{"formula": "Li4TaCo3O8", "sg": "R-3m", "case": "-4.5% uniaxial strain along [0001]", "xc": "RPBE", "largest single-site spin moment (m_max) [μB]": 2.680}
{"formula": "BaCrNiO4", "sg": "Pmmn", "xc": "DFT (r2SCAN)", "largest single-site spin moment (m_max) [μB]": 2.630}
{"formula": "lithium niobate-type TiFeO3", "case": "(0001) in-plane biaxial strain of +1%, no out-of-plane cell relaxation", "xc": "DFT (PBE)", "largest single-site spin moment (m_max) [μB]": 3.462, "total energy per atom referenced to zero strain [meV atom⁻¹]": 2.230, "direction-averaged in-plane stress σip (positive for tension) [GPa]": 3.851, "expt.": "unstrained TiFeO3 (ilmenite, R-3): ordered moment = 4 μB (for Fe)"}
{"formula": "Li2La2Mn3O10", "sg": "I4/mmm", "xc": "DFT (r2SCAN)", "largest single-site spin moment (m_max) [μB]": 2.840}